Simulation summary

Crystal; Space group; System; Method; Result
Tl2CrFI3; Immm; -; PBEsol+DMFT; "largest lasting moment of a d shell in the paramagnet 3.929 μB; largest instantaneous moment of a d shell 3.966 μB"
δ-AuSn; P63/mmc; As substituting for Au, 1 in 16; PET-OMat-S (machine-learned potential); substitution energy 0.88 eV